Computed values

We ran transition-state theory on HSE06-D3(BJ)//r2SCAN+rVV10 on the etch step (*O)2SiF2 + Cl2(g) → (*O)SiClF2 + *OCl (Cl2 breaking the Si-O back bond; once the site has reacted with 1 HF) on F-terminated α-cristobalite SiO2(101) (4.9 F nm⁻²) (in-plane cell area of 1.63 nm²) (remark: r2SCAN+rVV10 missed its lab check on barriers; a higher saddle may lie on the way; a lower path may exist) and found that its log10(r/s⁻¹) for barrier crossing per vacant site from the gas at 1 Torr and 25 °C is -44.4, its log10(r/s⁻¹) for barrier crossing per vacant site from the gas at 1 Torr and 250 °C is -24.5, its log10(r/s⁻¹) for barrier crossing per vacant site from the gas at 1 Torr and 600 °C is -13.7, its log10(k/s⁻¹) for barrier crossing from the adsorbed state at 25 °C is -38.9, its log10(k/s⁻¹) for barrier crossing from the adsorbed state at 250 °C is -17.4 and its log10(k/s⁻¹) for barrier crossing from the adsorbed state at 600 °C is -6.0.

When the ligand transfer F* + AlCl(CH3)2 → CH3* + AlFCl(CH3), which hands CH3 to a top Si atom (originally bonded to 3 N and 1 F) on β-Si3N4(0001) (θ_F = 6.0 nm⁻², θ_NH = 6.0 nm⁻²) (cell area 1.50 nm²) is calculated with transition-state theory on r2SCAN+rVV10 (remark: this method missed its lab check on barriers; a higher saddle may lie on the way), the log10(rate/s⁻¹) per free site, from the gas at 1 Torr and 150 °C is -12.5, the log10(rate/s⁻¹) per free site, from the gas at 1 Torr and 250 °C is -10.3, the log10(rate/s⁻¹) per free site, from the gas at 1 Torr and 350 °C is -8.9, the log10(k/s⁻¹) from the adsorbed state at 150 °C is -10.0, the log10(k/s⁻¹) from the adsorbed state at 250 °C is -5.9 and the log10(k/s⁻¹) from the adsorbed state at 350 °C is -3.2.

When the reaction SnCl2(g) + H* → SnHCl2* (insertion in a surface bond) at a surface Ge atom on H/Ge(001)-(2×1) (surface supercell of 2.56 nm²) is calculated with transition-state theory on HSE06-D3(BJ)//r2SCAN+rVV10 (remark: not checked against measurements; a lower path may exist), the log10(rate/s⁻¹) per free site from the gas at 1 Torr, 300 °C is -3.8, the log10(rate/s⁻¹) per free site from the gas at 1 Torr, 400 °C is -3.0, the log10(rate/s⁻¹) per free site from the gas at 1 Torr, 500 °C is -2.3, the log10(k/s⁻¹) from the adsorbed state at 300 °C is 0.2, the log10(k/s⁻¹) from the adsorbed state at 400 °C is 2.1 and the log10(k/s⁻¹) from the adsorbed state at 500 °C is 3.5.

We ran transition-state theory on r2SCAN+rVV10 on the etch step (*Si)2(*SiCl)SiCl + HCl(g) → (*Si)(*SiCl)SiCl2 + *SiH (HCl breaking the Si-Si back bond; doped with As; As in place of a subsurface Si, two bonds from the site) on Si(100)-2×1 with the dangling bond of every dimer atom saturated by one Cl (in-plane cell area of 1.18 nm²) (remark: this method missed its lab check on barriers; a lower path may exist; a state is metallic, and so sensitive to the k-mesh; for very heavy doping, and the dopant's effect is uncertain by about 0.1 eV; other bonds change too) and found that its log10(r/s⁻¹) for barrier crossing per vacant site from the gas at 1 Torr and 25 °C is -22.1, its log10(r/s⁻¹) for barrier crossing per vacant site from the gas at 1 Torr and 250 °C is -11.4, its log10(r/s⁻¹) for barrier crossing per vacant site from the gas at 1 Torr and 600 °C is -5.6, its log10(k/s⁻¹) for barrier crossing from the adsorbed state at 25 °C is -16.4 and its log10(k/s⁻¹) for barrier crossing from the adsorbed state at 250 °C is -4.9.